CuMnF4 (space group P1), element: Cu | r²SCAN+U+V (U and V by linear response) | largest moment of an atom by r2SCAN+U+V: 4.23 μB
Mn2Fe3F15 (space group C2), element: Mn | r²SCAN+U+V (U and V by linear response) | largest moment of an atom by r2SCAN+U+V: 4.09 μB
Li4Fe3WO8 (space group C2), element: Fe | r²SCAN+U+V (U and V by linear response) | largest moment of an atom by r2SCAN+U+V: 3.43 μB
beta-FeSO4, element: Fe | r²SCAN+U+V (U and V by linear response) | largest moment of an atom by r2SCAN+U+V: 3.47 μB
Mn2CrI6 (space group Pnnm), element: Cr | r²SCAN+U+V (U and V by linear response) | largest moment of an atom by r2SCAN+U+V: 4.66 μB
Mn(IO3)2 (space group P21) | r²SCAN+U+V (U and V by linear response) | largest moment of an atom by r2SCAN+U+V: 4.27 μB
KSrCoF6 (space group C2/m), element: Co | r²SCAN+U+V (U and V by linear response) | largest moment of an atom by r2SCAN+U+V: 0.00 μB
FeCO3 (space group C2/c) | r²SCAN+U+V (U and V by linear response) | largest moment of an atom by r2SCAN+U+V: 3.54 μB
CoMnF4 (space group Cmmm), element: Mn | r²SCAN+U+V (U and V by linear response) | largest moment of an atom by r2SCAN+U+V: 4.28 μB
FeB2O3F2 (space group Cm), element: Fe | r²SCAN+U+V (U and V by linear response) | largest moment of an atom by r2SCAN+U+V: 3.47 μB
Co2CrCl6 (space group Pnnm), element: Cr | r²SCAN+U+V (U and V by linear response) | largest moment of an atom by r2SCAN+U+V: 3.51 μB
CuNiBr4 (space group Pc), element: Cu | r²SCAN+U+V (U and V by linear response) | largest moment of an atom by r2SCAN+U+V: 1.71 μB
Li4MnFe3O8 (space group C2/m) | r²SCAN+U+V (U and V by linear response) | largest moment of an atom by r2SCAN+U+V: 4.03 μB
K2Mn3S4 (space group P2/c), element: Mn | r²SCAN+U+V (U and V by linear response) | largest moment of an atom by r2SCAN+U+V: 4.34 μB
CrF4 (space group I41md), element: Cr | r²SCAN+U+V (U and V by linear response) | largest moment of an atom by r2SCAN+U+V: 1.62 μB
CuO (space group P42/mmc), element: Cu | r²SCAN+U+V (U and V by linear response) | largest moment of an atom by r2SCAN+U+V: 0.73 μB